Computed values

zinc telluride, aluminum–vacancy defect pair (Al_Zn–V_Zn), charge -1, Cs symmetry, local vibrational mode: the 2nd highest of 3 | RPBE at r2SCAN's lattice | vibrational wavenumber in the harmonic approximation using a cell with 64 sites and a single k point 293 cm⁻¹
Si3N4(0001) (β phase, NH2: 6.0 nm⁻², NH: 6.0 nm⁻²), N atom (in Cl2H3N2Si; bonded to 2 H and N; accepting an H bond from N, donating an H bond to N) of the adsorbed product of the step N-SiCl3* + N2H4 → N-SiCl2(NHNH2)* + HCl (earlier: SiCl4 binds at N-H and loses Cl as HCl), adsorbed at a surface density of 0.67 × 10¹⁴ per cm² | HSE06 ΔSCF on r2SCAN+rVV10 geometries (remark: not checked against measurements; the product may have lower forms) | N 1s core-level shift (CLS) from the line of N with bonds to 2 H and to N in gas-phase N2H4 -1.48 eV